{"compound": "ordered GeS1.5Te0.5", "space_group": "P3m1", "method": "PBE+D3(BJ)", "volume [Å³ per atom]": 21.1}
{"compound": "O9 Pb3 Sn1 Ti2", "space_group": "Pm", "system": "-0.8% uniaxial strain along [010]", "method": "DFT-PBE", "energy relative to the unstrained cell [meV/atom]": 0.314, "uniaxial stress, positive in tension [GPa]": -0.869}
{"compound": "ordered KAlS0.5Se1.5", "space_group": "P3m1", "method": "PBE+D3(BJ)", "energy of formation [eV per atom]": -0.89}
{"compound": "alpha-alumina", "space_group": "R-3c", "method": "DFT-PBEsol", "lowest optical phonon at the zone centre (negative if imaginary) [cm⁻¹]": 300.3, "mean electronic relative permittivity": 3.266, "lab value": "electronic permittivity = 3.1 (single crystal, 300 K)"}
{"compound": "ordered Al1.5Ga0.5O3", "space_group": "R3", "method": "DFT (LDA)", "mean electron mass [electron masses]": 0.38}
{"compound": "Ca2AsCl", "space_group": "P3m1", "method": "HSE06@PBE", "calculated smallest direct gap [eV]": 2.381}
{"compound": "Bi1 Fe2 O6 Ti1", "space_group": "R3", "system": "+4.5% biaxial strain in the (0001) plane", "method": "DFT-PBE", "net moment [μB per atom]": 0.00}
{"compound": "Hf1 O6 Pb2 Ru1", "space_group": "P4/mmm", "system": "at 5 GPa", "method": "DFT-PBE", "remark": "doubtful", "largest spin moment on one atom [μB]": 1.083}